Computed values

We ran DFT-r2SCAN on Zr2MgSc3 (P4/mmm, No. 123) and found that its bandwidth of hyperbolic dispersion is 0.00 eV and its mean imaginary part of the interband dielectric function from 800 to 2500 nm is 43.

When Cr3RbF9 (P6/mmm, No. 191) is calculated with r2SCAN+U, the bandwidth of hyperbolic dispersion is 1.91 eV and the mean imaginary part of the interband dielectric function from 800 to 2500 nm is 1.1.

When PtMgSr2 (Cmcm, No. 63) is calculated with DFT-r2SCAN, the bandwidth of hyperbolic dispersion is 0.00 eV and the mean imaginary part of the interband dielectric function from 800 to 2500 nm is 29.

When Ti6Si2S (P-62m) is calculated with DFT-r2SCAN, the bandwidth of hyperbolic dispersion is 0.00 eV and the mean imaginary part of the interband dielectric function from 800 to 2500 nm is 44.

We ran r2SCAN+rVV10 on PtCuTe4 (P2/m, No. 10) and found that its bandwidth of hyperbolic dispersion is 0.00 eV and its mean imaginary part of the interband dielectric function from 800 to 2500 nm is 31.

We ran DFT-r2SCAN on Ca5Pd2In (I4/mcm) and found that its bandwidth of hyperbolic dispersion is 0.00 eV and its mean imaginary part of the interband dielectric function from 800 to 2500 nm is 38.

We ran DFT-r2SCAN on La2Ni3IrGa4 (P-4m2) and found that its bandwidth of hyperbolic dispersion is 0.00 eV and its mean imaginary part of the interband dielectric function from 800 to 2500 nm is 43.

We ran DFT-r2SCAN on Mg6Rh5Sn (Immm) and found that its bandwidth of hyperbolic dispersion is 0.00 eV and its mean imaginary part of the interband dielectric function from 800 to 2500 nm is 44.

When Sn4PdNi3Ca2 (P-4m2, No. 115) is calculated with DFT-r2SCAN, the bandwidth of hyperbolic dispersion is 0.00 eV and the mean imaginary part of the interband dielectric function from 800 to 2500 nm is 38.

When Cu3PtLa3 (Imm2, No. 44) is calculated with DFT-r2SCAN, the bandwidth of hyperbolic dispersion is 0.00 eV and the mean imaginary part of the interband dielectric function from 800 to 2500 nm is 44.

When Hf8C3N3S2 (P-3m1) is calculated with DFT-r2SCAN, the bandwidth of hyperbolic dispersion is 0.00 eV and the mean imaginary part of the interband dielectric function from 800 to 2500 nm is 43.

We ran DFT-r2SCAN on Sn2Ir2Ba (P4/nmm, No. 129) and found that its bandwidth of hyperbolic dispersion is 0.00 eV and its mean imaginary part of the interband dielectric function from 800 to 2500 nm is 39.

When ordered AuGa0.5Al0.5 (R3m, No. 160) is calculated with DFT-r2SCAN, the bandwidth of hyperbolic dispersion is 0.00 eV and the mean imaginary part of the interband dielectric function from 800 to 2500 nm is 48.

We ran DFT-r2SCAN on PtZrMg (Pnma, No. 62) and found that its bandwidth of hyperbolic dispersion is 0.00 eV and its mean imaginary part of the interband dielectric function from 800 to 2500 nm is 44.

When Ga3Pd2Ba2 (C2/m, No. 12) is calculated with DFT-r2SCAN, the bandwidth of hyperbolic dispersion is 0.00 eV and the mean imaginary part of the interband dielectric function from 800 to 2500 nm is 30.

We ran DFT-r2SCAN on Ba4Ag3Al (Pmm2) and found that its bandwidth of hyperbolic dispersion is 0.00 eV and its mean imaginary part of the interband dielectric function from 800 to 2500 nm is 28.

When MoNb10 (C2/m, No. 12) is calculated with DFT-r2SCAN, the bandwidth of hyperbolic dispersion is 0.00 eV and the mean imaginary part of the interband dielectric function from 800 to 2500 nm is 24.

When Al14Ni (P42/mnm, No. 136) is calculated with DFT-r2SCAN, the bandwidth of hyperbolic dispersion is 0.00 eV and the mean imaginary part of the interband dielectric function from 800 to 2500 nm is 137.

We ran DFT-r2SCAN on Sc2ZrRh (Imm2) and found that its bandwidth of hyperbolic dispersion is 0.00 eV and its mean imaginary part of the interband dielectric function from 800 to 2500 nm is 35.

We ran DFT-r2SCAN on In5Mg (Cmmm, No. 65) and found that its bandwidth of hyperbolic dispersion is 0.00 eV and its mean imaginary part of the interband dielectric function from 800 to 2500 nm is 92.

When CaPd4Ag2 (I4/mmm) is calculated with DFT-r2SCAN, the bandwidth of hyperbolic dispersion is 0.00 eV and the mean imaginary part of the interband dielectric function from 800 to 2500 nm is 32.

When In4Pt3PdBa2 (P-4m2, No. 115) is calculated with DFT-r2SCAN, the bandwidth of hyperbolic dispersion is 0.00 eV and the mean imaginary part of the interband dielectric function from 800 to 2500 nm is 33.

When Sn2PtMg6 (Immm, No. 71) is calculated with DFT-r2SCAN, the bandwidth of hyperbolic dispersion is 0.00 eV and the mean imaginary part of the interband dielectric function from 800 to 2500 nm is 29.

We ran DFT-r2SCAN on ZnAgZr (P63/mmc, No. 194) and found that its bandwidth of hyperbolic dispersion is 0.00 eV and its mean imaginary part of the interband dielectric function from 800 to 2500 nm is 36.